{"compound": "calcium cobalt germanide (CaCoGe)", "space_group": "#62", "method": "r2SCAN", "volume [A^3/atom]": 18.4}
{"compound": "rhenium gallium silicide (Re10Ga11Si9)", "space_group": "#75", "method": "r2SCAN", "density [g/cm^3]": 11.67, "E_compound − E_competing phases [meV per atom]": 38, "cohesive energy per atom [eV atom⁻¹]": 5.22, "N(EF) [per eV per atom]": 0.15}
{"compound": "Dy2CoGa8", "space_group": "P4/mmm", "method": "r2SCAN", "volume [A^3/atom]": 17.6}
{"compound": "ZnAg2SiO4(100) surface", "space_group": "#82", "method": "band alignment in G0W0 (on r2SCAN's bands)", "G0W0 ionization potential of the most stable surface [eV]": 7.92, "EA (G0W0) [eV]": 5.53}